Simulation summary

[r2SCAN+rVV10//rev-vdW-DF2] the reaction HCO* → CO* + H* on Al-terminated Al3Ti(110) (remark: the same calculation in rev-vdW-DF2 missed its lab check): activation barrier from the adsorbed reactant = 0.64 eV
[r2SCAN+rVV10//rev-vdW-DF2] elementary step SiH3N(C(CH3)(NCH3))(CH3)* → SiH3* + Me-amd* on the silicon-terminated (111) surface of CoSi2, Me-amd: N,N'-dimethylacetamidinate (remark: the same calculation in rev-vdW-DF2 missed its lab check): activation barrier from the adsorbed reactant = 0.66 eV, energy of the transition state relative to the gas-phase reactant = -0.59 eV